Task: estimate the r²SCAN on r²SCAN+rVV10 geometries result for intact adsorbed BuPO3H2 on α-cristobalite SiO2(101) surface with 2.4 OSi(CH3)3 and 2.4 OH groups per nm² (coverage 0.61 per nm²) (remark: one of several forms of this termination).
Answer: vacuum level with the adsorbate relative to that of the adsorbate-free surface -0.14 eV

Q: What does r²SCAN on r²SCAN+rVV10 geometries give for intact adsorbed hexafluoroacetylacetone (enol) on bare InP(110) (coverage 0.68 per nm²)?
A: The vacuum level with the adsorbate relative to that of the adsorbate-free surface is 0.43 eV.

Task: estimate the r²SCAN on r²SCAN+rVV10 geometries result for intact adsorbed pyrrole on amorphous HfO2 with 6.7 OH per nm² (coverage 0.84 per nm²) (remark: one small patch, and a learned potential made the glass).
Answer: vacuum level with the adsorbate relative to that of the adsorbate-free surface -0.16 eV

Task: estimate the r²SCAN on r²SCAN+rVV10 geometries result for intact adsorbed HfBr4 on β-Si3N4(0001) carrying 6.0 F nm⁻² and 6.0 NH nm⁻² (coverage 0.67 per nm²).
Answer: vacuum level with the adsorbate relative to that of the adsorbate-free surface 0.39 eV

Task: estimate the r²SCAN on r²SCAN+rVV10 geometries result for reacted SF4 (split into F2S (on Ge) and 2 × F (on Ge)) on bare Ge(100), with buckled dimers (p(2×2)) (coverage 0.78 per nm²) (remark: other products may be lower).
Answer: vacuum level with the adsorbate relative to that of the adsorbate-free surface 0.45 eV

Task: estimate the r²SCAN on r²SCAN+rVV10 geometries result for the adsorbed product of the step OH* + NH3 → NH2* + H2O on (010)-oriented β-Ga2O3 with a hydroxylated surface (terminal OH: 5.8 × 10¹⁴ cm⁻², bridging OH: 5.8 × 10¹⁴ cm⁻²) (coverage 0.73 per nm²) (remark: the product may have lower forms).
Answer: vacuum level with the adsorbate relative to that of the adsorbate-free surface -0.04 eV

Q: What does r²SCAN on r²SCAN+rVV10 geometries give for reacted SiCl4 (split into Cl3Si (on C and Si) and Cl (on Si)) on bare 4H-SiC(11-20) (coverage 0.93 per nm²) (remark: other products may be lower)?
A: The vacuum level with the adsorbate relative to that of the adsorbate-free surface is -0.32 eV.

Task: estimate the r²SCAN on r²SCAN+rVV10 geometries result for reacted acetylacetone (enol) (split into C5H7O2 (on Zn) and H (on O)) on hydroxylated w-ZnO(10-10), 3.0 OH_t + 3.0 OH_b + 3.0 H2O per nm² (coverage 0.75 per nm²) (remark: other products may be lower).
Answer: vacuum level with the adsorbate relative to that of the adsorbate-free surface -0.60 eV

Q: What does r²SCAN on r²SCAN+rVV10 geometries give for intact adsorbed SiMe2(NMe2)2 on pristine bixbyite-type In2O3(111) (coverage 0.56 per nm²)?
A: The vacuum level with the adsorbate relative to that of the adsorbate-free surface is -0.90 eV.

Q: What does r²SCAN on r²SCAN+rVV10 geometries give for the adsorbed product of the step O-H* + Zr(NMe2)4 → O-Zr(NMe2)3* + HNMe2 on amorphous Ta2O5 with 4.7 OH per nm² (coverage 0.79 per nm²) (remark: one small patch, and a learned potential made the glass; the surface is metastable, as it has a lower form; the product may have lower forms)?
A: The vacuum level with the adsorbate relative to that of the adsorbate-free surface is -0.41 eV.

Q: What does r²SCAN on r²SCAN+rVV10 geometries give for intact adsorbed WF6 on AlN(10-10) with 1 ML of OH on Al and 1 ML of H on N (1 ML = one per top-layer atom of that element) (coverage 1.08 per nm²) (remark: the surface is metastable, as it has a lower form; partly dissociated, with a bond stretched by over 18%; at best metastable, as a reacted form is lower; a bond of the surface opens)?
A: The vacuum level with the adsorbate relative to that of the adsorbate-free surface is 0.79 eV.

Task: estimate the r²SCAN on r²SCAN+rVV10 geometries result for intact adsorbed RuCp2 on GaN(10-10) (clean surface) (coverage 1.01 per nm²) (remark: partly dissociated, with a bond stretched by over 18%).
Answer: vacuum level with the adsorbate relative to that of the adsorbate-free surface -1.00 eV